Calculated properties

CsCu₄Sb₂ (space group #65) | r²SCAN+rVV10 | calculated density 6.48 g/cm³ | energy above the lowest-energy combination of other phases 94 meV per atom | E_coh per atom 3.37 eV/atom | density of states at the Fermi level 0.33 per eV per atom
Sr₅Mn₂O₉ (space group #44) | r²SCAN+U | calculated density 5.15 g/cm³ | energy above the lowest-energy combination of other phases 97 meV per atom